At the PBEsol level, Mg3GeS4 (I-42m) shows an electron band mass of 0.52 m_0. At the PBEsol level, Rb2NbSeBrCl4 (I4mm) (remark: doubtful) shows an electron band mass of 1.79 m_0.